Simulation summary

Compound & Symmetry & System & Method & Result \\
\hline
Hf$_8$N$_5$ & P$\bar{4}$m2 & (0 0 1) surface plane & r2SCAN & surface energy 1.73 J/m2 \\
ZnIn$_4$P$_4$S & R3m & - & HSE06 & least vertical distance from the electrons' band to the next, near its edge, in HSE06, up to 5 eV 0.67 eV \\
Bi$_2$MgSnO$_6$ & R3 & gap: G0W0, wavelength: 248, period: 100, width: 30, height: 150 & r2SCAN with the gap of G0W0@r2SCAN, with independent particles & film's refractive index n at 248 nm 3.10; film's extinction coefficient k at 248 nm 0.33 \\
Cu$_2$GeTe$_2$S & Cc & - & r2SCAN+rVV10 & volume 23.4 Å³/atom \\
Be$_2$SnGeP$_4$ & I$\bar{4}$ & - & r2SCANh & volume 18.6 Å³/atom \\
FeCoB & Fmmm & (1 0 1) surface plane & r2SCAN & surface energy 2.68 J/m2 \\
Sc$_2$SBr$_2$ & R$\bar{3}$m & - & rev-vdW-DF2 & volume 22.6 Å³/atom \\
BaSc$_2$F$_8$ & C2/m & - & r2SCAN & magnetic moment 0.00 μB/atom \\